MgTiCl6 (R3)
functional: an independent-particle absorption spectrum (r2SCAN+rVV10, shifted to G0W0's gap)
birefringence (λ = 230 nm): 0.122
refractive index at a wavelength of 230 nm: 1.89
calculated blueshift of the optical absorption onset from the electronic band gap: 0.00 eV

Cs2MgI2Cl2 (I4/mmm)
functional: an independent-particle absorption spectrum (r2SCAN+rVV10, shifted to G0W0's gap)
birefringence (λ = 230 nm): 0.067
refractive index at a wavelength of 230 nm: 1.90
calculated blueshift of the optical absorption onset from the electronic band gap: 0.23 eV

Ba2TiSnO6 (P4mm)
functional: an independent-particle absorption spectrum (r2SCAN, shifted to G0W0's gap)
birefringence (λ = 230 nm): 0.205
refractive index at a wavelength of 230 nm: 2.68
calculated blueshift of the optical absorption onset from the electronic band gap: 0.80 eV

Mg3SnI6Cl2 (P-3m1)
functional: an independent-particle absorption spectrum (r2SCAN+rVV10, shifted to G0W0's gap)
birefringence (λ = 230 nm): 1.531
calculated blueshift of the optical absorption onset from the electronic band gap: 0.23 eV